We ran r2SCAN on the B–H complex (B_Si–H_i) in Si2N2O in No. 36 (C1 geometry, q = 0) and found that its length of the defect's H-O bond is 0.962 angstrom, its d(H···N) from the defect H to the closest acceptor it faces is 2.48 angstrom, its average B–N bond length over 3 bonds to the defect B is 1.486 angstrom and its total spin magnetic moment is 0 Bohr magnetons.
When a vacancy of Si next to interstitial H in α-quartz SiO2 in P3221 (charge -3, C1 symmetry) is calculated with r2SCAN (remark: may depend on the cell's size and k-points), the length of the defect's H-O bond is 1.051 angstrom, the d(H···O) from the defect H to the closest acceptor it faces is 1.44 angstrom and the total spin magnetic moment is 0 Bohr magnetons.
We ran RPBE at r²SCAN's lattice on the Zn–H complex (Zn_Al–H_i) in sapphire (Al2O3) (C1 geometry, q = 0) and found that its length of the defect's H-O bond is 1.000 angstrom and its d(H···O) from the defect H to the closest acceptor it faces is 1.724 angstrom.
We ran RPBE at r²SCAN's lattice on the Cu–H complex (Cu_Zn–H_i) in ZnO (q = +1, point group Cs) and found that its length of the defect's H-O bond is 0.979 angstrom and its d(H···O) from the defect H to the closest acceptor it faces is 2.366 angstrom.
We ran PBEsol at r²SCAN's lattice on interstitial F next to interstitial H in monoclinic ZrO2 in P21/c (charge 0, C1 symmetry) (remark: the structure may be metastable in r2SCAN) and found that its length of the defect's H-O bond is 0.990 angstrom, its d(H···O) from the defect H to the closest acceptor it faces is 1.79 angstrom and its length of the shortest F–Zr bond at the defect center is 2.123 angstrom.
We ran r2SCAN on the S–H complex (S_O–H_i) in monoclinic Ga2O3 (charge state +1, 3-fold coordinated O site, C1 symmetry) (remark: the structure may be metastable in r2SCAN) and found that its length of the defect's H-O bond is 0.978 angstrom, its d(H···O) from the defect H to the closest acceptor it faces is 2.443 angstrom and its total spin magnetic moment is 0 Bohr magnetons.
We ran RPBE at r²SCAN's lattice on the Sr–H complex (Sr_Hf–H_i) in baddeleyite-type HfO2 (C1 geometry, q = -1) and found that its length of the defect's H-O bond is 0.976 angstrom and its d(H···O) from the defect H to the closest acceptor it faces is 1.942 angstrom.
When the Al–H complex (Al_Hf–H_i) in ZrHfO4 in No. 7 (orthorhombic (polar), alternately stacked (001) planes of Hf and Zr, defect charge 0, C1 point symmetry) is calculated with RPBE at r²SCAN's lattice, the length of the defect's H-O bond is 0.987 angstrom, the d(H···O) from the defect H to the closest acceptor it faces is 1.799 angstrom and the average Al–O bond length over 3 bonds to the defect Al is 1.918 angstrom.
When the vacancy–H complex (V_Hf–H_i) in zircon-type HfSiO4 (C1 geometry, q = -1) is calculated with HSE06 at r²SCAN's lattice (remark: further local modes may be missing), the length of the defect's H-O bond is 0.974 angstrom, the d(H···O) from the defect H to the closest acceptor it faces is 2.1 angstrom and the O–O bond length at the defect is 1.448 angstrom.
We ran HSE06 at r²SCAN's lattice on the vacancy–H complex (V_Sn–H_i) in rutile SnO2 in No. 136 (-3 charge state, slightly distorted from Cs to C1 symmetry) (remark: further local modes may be missing) and found that its length of the defect's H-O bond is 0.977 angstrom and its d(H···O) from the defect H to the closest acceptor it faces is 2.403 angstrom.